DFT results

With SevenNet-0 (machine-learned potential), we obtain for La$_2$AgAs$_2$O (No. 12) (remark: doubtful: it relaxed to a cell whose proportions differ from the given one's by over 8%) an energy of formation of -1.7 eV per atom. Calculations on Cs2CdSbH (P21/m) with r2SCAN yield a volume of 39 Å³ per atom. With LDA, we obtain for BaInGe (No. 156) a density of states within about 0.2 eV of the Fermi level of 0.473 states/eV per atom and a mean Fermi velocity of 5.502 10⁵ m/s. Calculations on a (100) slab of B19 MoRh (6.6 Å slab) with r2SCAN yield a work function of 4.8 eV.